First-principles data

Q: What does LAK + Boltzmann transport give for fluorite PtAl2(110) with 16.2 O atoms per nm², deposited at random and annealed (average of 2 samples, 148 Å² surface supercell) (remark: the same calculation in r2SCAN missed its lab check on pure metals)?
A: The drift-momentum loss fraction 1 − p on electron scattering (specular = 0) is 0.856, the resistivity size-effect coefficient per surface, Δρ × t, thick-film limit, average over current directions is 12.46 μΩ cm nm, the (ρ_film − ρ0)·t/2 for a thick film with two identical surfaces, j ∥ [11̄0] is 11.96 μΩ cm nm and the (ρ_film − ρ0)·t/2 for a thick film with two identical surfaces, j ∥ [001] is 12.97 μΩ cm nm.